Relaxed structures from a DFT study of the gas-phase ligand exchange Pt(MeCp)(CH3)3 + SiH(CH3)3 → PtH(MeCp)(CH3)2 + Si(CH3)4

They can include metastable forms and fragments. Learned potentials proposed many of the starting structures.

The products' complex (12 C, 26 H, 1 Pt and 1 Si atoms, singlet), relaxed in ωB97X-D3(BJ):
40
pbc="F F F"
Pt -1.716 -0.301 0.685
C 2.326 0.73 -0.093
H 3.021 -0.065 0.223
H 2.771 1.699 0.184
H 1.387 0.614 0.469
C -1.336 1.64 1.235
H -0.278 1.737 1.525
H -1.54 2.361 0.431
H -1.968 1.898 2.1
C -3.573 0.392 0.145
H -3.53 1.368 -0.357
H -4.189 0.495 1.053
H -4.055 -0.329 -0.533
C 0.386 -0.576 3.329
H 0.77 -1.254 4.109
H 1.247 -0.144 2.8
H -0.159 0.24 3.827
C -0.506 -1.322 2.382
C -1.898 -1.61 2.582
H -2.488 -1.329 3.454
C -2.352 -2.381 1.464
H -3.366 -2.751 1.316
C -1.265 -2.557 0.567
H -1.285 -3.112 -0.369
C -0.119 -1.897 1.137
H 0.882 -1.867 0.709
C 1.269 -1.031 -2.369
H 1.954 -1.842 -2.07
H 1.101 -1.119 -3.455
H 0.304 -1.192 -1.863
Si 1.978 0.649 -1.934
H -1.361 0.225 -0.721
C 0.758 1.996 -2.389
H -0.178 1.885 -1.82
H 0.51 1.966 -3.462
H 1.172 2.993 -2.166
C 3.577 0.906 -2.88
H 3.404 0.871 -3.968
H 4.317 0.128 -2.632
H 4.026 1.885 -2.643
